First-principles data

Calculations on the band of the O-H stretch of weakly hydrogen-bonded OH bonded to Si (2 modes per cell) at the reacting site before the step O-HfCl3* + H2O2 → O-HfCl2(OOH)* + HCl (earlier: HfCl4 binds at O-H and loses Cl as HCl) on (101) surface of α-cristobalite SiO₂ with 4.9 Q³ silanols/nm² (cell area 1.6 nm²) with r2SCAN+rVV10 (remark: not checked against measurements) yield an IIR per cell (E ⊥ surface) of 80 km/mol.
With rev-vdW-DF2, we obtain for the band of the twist of SiH2 bonded to C and Si (mixed with the antisymmetric Si-C stretch of C bonded to four Si; one mode per cell) at the reacting site after the step Si2H6(g) → Si2H5* + H* (at the two atoms of one dimer (bare Si and bare C)) on pristine Si(001)(2×1) (cell area 2.4 nm²) (remark: not checked against measurements; the product may have lower forms) an IIR per cell (E ⊥ surface) of 1.0 km/mol.